compound  symmetry  case  functional  remark  net magnetization [μB/atom]
TiCr2TeS5  Cm  -  HISS  -  0.5
Co4Ni  Immm  (010) face, 7.0 Å film  TM  -  1.5
Sc4Ru3Fe  I4/mmm  (100) face, 4.5 Å film  DFT (r2SCAN)  -  0.4
InNiF6  R-3  -  hybrid DFT (HSE06)  -  0.1
CdNiF4  Cmmm  (010) surface, 10.4 Å film  hybrid DFT (HSE06)  -  0.3
MnAlSi  P4/nmm  (001) face, 11.4 Å film  hybrid DFT (HSE06)  -  1.1
FeIr2Rh  -  film, in (100) orientation,, about 8 Å thick ({110} on the underlying tetragonal axes), with Cr for the outermost Fe  DFT-PBEsol  -  0.5
CoPdNi3  Cm  -  HISS  -  1.0
Fe2Co2PtNi  P-3m1  (10-10) surface, 10.5 Å film  BEEF-vdW  -  1.7
NaCrSe2  R3m  (11-20) face, 9.3 Å film  PBEsol+U  -  0.8
Ruddlesden-Popper Sr3Fe2O6  -  (101) face, 3.7 Å film  DFT-PBEsol  not the ground state  0.9
NiVO4  C2/m  (001) surface, 6.0 Å film  r2SCAN+rVV10  -  0.2
Ni3In  Pm-3m  -  DFT (r2SCAN)  -  0.2
PtNi3  R-3m  (11-20) face, 6.5 Å film  hybrid DFT (HSE06)  -  0.8
MnAuAg  I4mm  (110) surface, 9.4 Å film  DFT (LDA)  -  1.4
Rb2CoO3  Cmce  (110) face, 7.8 Å film  hybrid DFT (HSE06)  not the ground state  0.5
Ti2IrCo2PtAl2  P-4m2  -  DFT-PBEsol  -  0.3
Rb2TiF5  Immm  -  r2SCAN+D3(BJ)  -  0.1
FeAs  -  film, in (001) orientation,, about 9 Å thick, with Bi for the outermost As  hybrid DFT (HSE06)  -  1.2
BaReF6  R-3m  (11-20) face, 3.7 Å film  DFT-PBEsol  -  0.4
MgMn2F6  R-3  (10-11) face, 9.2 Å film  SCAN+rVV10  -  1.1
TaNbMnRu3  I4/mmm  -  AM05  -  0.7
Fe5CoNi4  -  film, in (110) orientation,, about 8 Å thick ({310} on the underlying tetragonal axes), with Mn for the outermost Fe  hybrid DFT (HSE06)  -  2.2
Rb2NaRuF6  Fm-3m  (110) surface, 6.0 Å film  hybrid DFT (HSE06)  -  0.1
IrNi5  Amm2  (010) face, 3.8 Å film  DFT-PBEsol  -  0.7
Hf2TiVN4  R-3m  (11-20) face, 7.7 Å film  hybrid DFT (HSE06)  -  0.2
CoAg3Cu2  C2/m  (100) face, 16.4 Å film  HSE12  -  0.3
FeNi4Al  C2/m  (100) surface, 15.2 Å film  hybrid DFT (HSE06)  -  1.0
LaNi9In2  P4/mbm  (100) surface, 8.2 Å film  AM05  -  0.1
InZnVF6  P312  -  DFT (r2SCAN)  -  0.2
FeCo5  -  (010) film, about 10 Å thick  DFT (r2SCAN)  -  2.0
Cs2VF2Br4  I4/mmm  -  DFT (r2SCAN)  -  0.1